- interstitial O near the interface of Al2O3 on Ga-terminated GaAs(001), 8.1 Å into the GaAs from interface 2, the lower cation-terminated (001) face of GaAs against Al2O3, bonded to 1 As + 1 Ga at charge 0, bonded to 4 Ga at charge -2: HSE (remark: one site in one model; this method missed its lab check) 0/-2 CTL relative to the GaAs VBM 1.21 eV, energy from the 0/-2 defect transition level up to the GaAs CBM 0.04 eV, 0/-2 CTL referenced to the VBM of amorphous Al₂O₃ 4.02 eV, separation between the amorphous Al₂O₃ conduction-band edge and the 0/-2 trap level, EC − Et 1.42 eV
- an As vacancy near the interface of HfO2 on Ga-terminated GaAs(001), 7.6 Å into the GaAs from interface 1, the upper cation-terminated (001) face of GaAs against HfO2, at a site bonded to 4 Ga: TASK (remark: one site in one model; a metastable level in HSE06; the defect moves or rebonds away from this site; includes a wider rearrangement of the stack; the same calculation in HSE06 missed its lab check) -2/-3 CTL relative to the GaAs VBM 0.74 eV